RPBE ΔSCF on r2SCAN+rVV10 geometries run on uncovered (111) face of iridium, surface Ir atom (bonded to 9 Ir, and to Si of the adsorbate; 0.1 Å above the adsorbate-free surface's top heavy atom) beside intact adsorbed SiH3, adsorbate coverage of 0.98 per nm² (remark: its lab check passed, but had no case like this; at best metastable, as a reacted form is lower) finished: core-level Ir 4f7/2 binding energy (from the Fermi level, calibrated to one measured line) = 60.41 eV, core-level Ir 4f7/2 binding-energy shift (relative to the substrate's own line) = -0.40 eV